Calculated properties

Formula & Space group & Case & Theory & Remark & Result & observed \\
\hline
BaV$_{3}$O$_{8}$ & #11 & point defect F$_{O}$ (site 3 of 6), 1 in 32 & DFT (LDA) & doubtful: it includes the strain energy of another functional's geometry & substitutional energy 0.8 eV & - \\
La$_{4}$PtAu$_{2}$Pb & #8 & - & hybrid DFT (HSE06) & - & near-Fermi-level density of states (DOS, window half-width ≈ 0.4 eV) 0.666 states/eV per atom & - \\
α-lead dioxide & #60 & point defect C$_{O}$, 1 in 16 & rSCAN & - & computed largest E$_{g}$ near the Fermi energy 0.479 eV; computed HOMO-LUMO gap 0.479 eV & undoped PbO2 (β, P42/mnm): optical gap = 1.7 eV \\
Ti$_{8}$Ir$_{2}$Ga & #12 & - & HISS & - & computed energy band gap 0.0 eV & - \\
RuIrCu$_{2}$Al$_{8}$ & #89 & neutral point defect V$_{Cu}$ (next to 8 Al and 2 Ir), 48-atom cell & TM & - & near-Fermi-level density of states (DOS, window half-width ≈ 0.4 eV) 0.433 states/eV per atom & - \\
FePt$_{2}$Ni & #99 & - & GAM & - & near-Fermi-level density of states (DOS, window half-width ≈ 0.4 eV) 1.017 states/eV per atom; spin polarisation near the Fermi level -51.59 %; maximum local spin moment 3.063 μB & - \\
MgAgCl$_{3}$(001) surface & #11 & 17.7 Å film & hybrid DFT (HSE06) & doubtful: it includes the strain energy of another functional's geometry & surface energy 0.0 J/m² & - \\
chromium monoboride(100) surface & #63 & 4.3 Å film & HISS & - & work function Φ 4.0 eV & CrB (Cmcm): work function = 3.03 eV (298 K) \\
Au$_{3}$AgCu$_{2}$ & #123 & - & DFT (r2SCAN) & - & computed energy band gap 0.0 eV & - \\
Sr$_{5}$Bi$_{3}$O & #69 & - & DFT (PBEsol) & - & cell parameter a 12.35 Å; unit-cell parameter b 12.40 Å; unit-cell parameter c 15.24 Å & - \\
W$_{2}$MoGe$_{3}$Si$_{3}$ & #42 & point defect Ga$_{Si}$ (next to 1 Ge, 4 Mo, 4 Si and 1 W), 1 in 12 & r2SCAN+SOC & - & near-Fermi-level density of states (DOS, window half-width ≈ 0.4 eV) 0.200 states/eV per atom & - \\
Cu$_{5}$AsSe$_{6}$ & #12 & neutral point defect V$_{Se}$ (site 2 of 2), 36-atom cell & DFT (r2SCAN) & - & mean radial displacement of the defect's first coordination shell (positive outward) 0.042 Å; max. displacement of host atoms 0.592 Å & - \\